unsupported 8-cation-layer (011) slab cleaved from ferroelectric o-Hf0.5Zr0.5O2 (Pca21), polar axis c, Hf and Zr in alternate planes, 1×2 cell, with 3 × (OH⁻ added on the positive face and H⁺ added on the negative face) per 75 Å² cell; r2SCAN+rVV10 (remark: not checked against measurements; it may have no barrier to the lower form; only metastable); d_1,2 (cation layers numbered from the P+ surface) 1.451 Å; d_2,3 (cation layers numbered from the P+ surface) 1.890 Å; d_3,4 (cation layers numbered from the P+ surface) 1.709 Å; d_4,5 (cation layers numbered from the P+ surface) 1.774 Å; d_5,6 (cation layers numbered from the P+ surface) 1.779 Å; d_6,7 (cation layers numbered from the P+ surface) 1.802 Å
Co (P63/mmc, hexagonal), cleavage through a sheet of Sc on Co sites in the (0001) plane, 4.78 Sc per nm² or 1 per 4 primitive cells of the plane, neutral cell, cut between atomic planes 1.98 Å apart; DFT-PBEsol; maximum local magnetic moment at a rigid opening of 0.25 Å 1.67 μ_B; maximum local magnetic moment at a rigid opening of 0.45 Å 1.72 μ_B; maximum local magnetic moment at a rigid opening of 0.56 Å 1.74 μ_B; maximum local magnetic moment at a rigid opening of 0.65 Å 1.76 μ_B; maximum local magnetic moment at a rigid opening of 0.9 Å 1.78 μ_B; maximum local magnetic moment at a rigid opening of 1.4 Å 1.80 μ_B
α-cristobalite SiO2(101) surface with a single-silanol density of 4.9 nm⁻², reaction O-H* + Hf(MeCp)2Me(OMe) → O-Hf(MeCp)2(OMe)* + CH4 (first ligand exchange), 1.63 nm² cell; rev-vdW-DF2//r2SCAN+rVV10 (remark: r2SCAN+rVV10 missed its lab check on barriers; a higher saddle may lie on the way); activation energy with respect to the adsorbed reactant 0.94 eV; transition state energy with respect to the isolated reactants -0.10 eV; reverse activation energy from the adsorbed products 2.27 eV; energetic span δE, max(Ej − Ei) with state j after state i, desorption included 0.94 eV
Ti(NH)Cl3* dissociation to TiNCl3* + H* on the TiN(100) surface exposing both N and Ti; rev-vdW-DF2; nitrogen-hydrogen distance in the activated complex (bond being broken) 1.39 Å; TS imaginary mode frequency with a frozen slab (absolute value) 1467 cm^-1; net Bader charge of the adsorbate at the transition state -1.01 e; change in forward activation energy on including zero-point energy -0.11 eV
Ru(0001), with a quarter layer of O in hcp hollows (2×2), C atom (bonded to 3 H and N; one of 3 alike) of intact adsorbed AlH3(NMe3), coverage 0.99 per nm²; PBEsol ΔSCF on r2SCAN+rVV10 geometries (remark: its lab check passed, but had no case like this; at best metastable, as a reacted form is lower; the hole is probably overscreened in this small cell); C 1s core-electron binding energy (CEBE) from EF on a scale anchored to one measured line 285.69 eV
aqueous cleavage of the Si-O bond of Si(OH)2-O in the ring Si(OH)2O(SiH2O)3 (a cluster model of SiO2) by HF with H3O⁺, 3 further explicit waters, etchant at 1 mol/L, its parts already together, associative path; PBE0-D3(BJ)/SMD//B3LYP-D4 (remark: this method missed its lab check; the change with temperature is unreliable); lg(k/s⁻¹) per bond from Eyring theory at 80 °C and c(preassociated etchant) = 1 mol/L 1.3
aqueous [Co(HO2)(H2O2)(O2)(H2O)3], octahedral, quintet, ligand bound by 2 O and 1 OH, protonated at O ×2 and coordinated O; ligand, in any protonation state: peroxide; ωB97M-V/SMD//B3LYP-D4 with no outer waters (remark: a ligand is largely a radical, so the oxidation state is only formal); electron spin population at the cobalt centre 2.76
N on O's site in amorphous In-Zn oxide (In:Zn = 2:1), charge 0, with N bonded to In at 2.13 Å, In at 2.15 Å, In at 2.18 Å; DFT-r2SCAN (remark: a learned potential made the glass); Bader charge on that N atom -1.10 e